- ThPd4Al8 (#139), constrained to the ThCu4Al8 lattice: PBEsol nearest-neighbor distance averaged over all atoms 2.624 angstrom, mean bond length between the Pd site and its 10 nearest neighbours 2.617 angstrom
- In2TeSe, isolated sheet, uniaxial strain of -2% in the sheet plane, transverse to the shortest primitive vector: HSE06 calculated band-gap energy 1.82 eV
- Sn2GeS3 (#164): AM05 lowest zone-center optical phonon frequency (negative if imaginary) 22.70 cm⁻¹
- YSc2N3 (#63): PET-OMat-S (machine-learned potential) (remark: without LO-TO splitting) ω_max(Γ) 597 cm⁻¹